DFT results

Formula, System, Method, Remark, Result
diamond cubic elemental silicon, "interstitial Co atom (Co_i), charge +1, spin 1, about Td symmetry, nucleus: Co with 10 Si at 2.42 to 2.74 Å, part of the defect and with the most spin", DD-PBE0 on HSE06 geometries, not checked against measurements, quadrupole coupling eQVzz/h of ⁵⁹Co 0.00 MHz
6-layer stack of InSe in AbbA BccB CaaC AbbA BccB CaaC stacking, "site order: bottom to top, uppercase = anion", rev-vdW-DF2 with spin-orbit coupling, not checked against measurements, mean electrostatic potential at layer 2's atoms minus layer 1's (from the bottom) 14.8 mV; mean electrostatic potential at layer 3's atoms minus layer 2's (from the bottom) -0.6 mV; mean electrostatic potential at layer 4's atoms minus layer 3's (from the bottom) -4.0 mV; mean electrostatic potential at layer 5's atoms minus layer 4's (from the bottom) -8.7 mV; mean electrostatic potential at layer 6's atoms minus layer 5's (from the bottom) -28.7 mV